Calculated properties

| Compound | Symmetry | System | Theory | Remark | Density of states within about 0.4 eV of the Fermi level [states/eV per atom] |
|---|---|---|---|---|---|
| TiSiGe | Pm | - | LDA | doubtful: the average over energy may be far from the value at the Fermi level itself, and can even change the other way | 0.334 |
| Sr2Cu4ZnSi3 | C222 | Ga substitutional on Si (GaSi) (4-fold site), site fraction 1/9 | OFR2 | - | 0.408 |
| YNi4Zn8 | C2/m | neutral N interstitial, 26-atom cell | r²SCAN | - | 0.411 |
| Y4SbBi3 | P2/c | neutral vacant Bi site (VBi) (site 1 of 3), calculated in a cell of 32 atoms | HSE | doubtful: the average over energy may be far from the value at the Fermi level itself, and can even change the other way | 0.174 |